First-principles data

| Crystal | Case | Functional | Vacuum level shift relative to the unmodified surface, referenced to the electrostatic potential deep in the slab [eV] |
|---|---|---|---|
| α-quartz SiO2(10-10) with 7.6 vicinal silanols per nm², after replacing 5.3 OH per nm² by Cl | surface unit cell of 1.31 nm² | rev-vdW-DF2//r2SCAN+rVV10 | 0.13 |